DFT results

Crystal  Symmetry  Theory  Result
Ti<sub>2</sub>AsTe<sub>6</sub>  C2/m  r2SCAN+rVV10  number of 5s electrons per tellurium atom in filled states 1.9; mean energy of the filled tellurium 5s states measured from the Fermi level -10.88 eV; number of 5p electrons per tellurium atom in filled states 4.3; mean energy of the filled tellurium 5p states measured from the Fermi level -2.47 eV
Cr4OF11  C2  r2SCAN+U  shortest Cr–O distance 1.78 angstrom; shortest Cr–F distance 1.90 angstrom